compound; space group; system; theory; remark; result
Co7Ge3Si3Zr4; R3m; neutral Zr-site vacancy (13-fold site), 34-atom cell, μi = μi(pure element); r2SCAN+rVV10; doubtful: it includes the strain energy of another functional's geometry; defect formation enthalpy ΔHf 4.18 eV
IrPtSi2Y(100); P4/nmm; 8.2 Å thin film; r2SCAN+D3(BJ)-ATM; -; WF 4.44 eV
Cd2Hg2SeTe3; Pmm2; neutral Te-site vacancy (site 2 of 2), 32-atom cell, μi = μi(pure element); r2SCAN; -; defect formation enthalpy ΔHf 2.05 eV
MnFe2F8; I-42m; (101) surface, 4.3 Å film; HSE06; not the ground state; calculated band gap 3.04 eV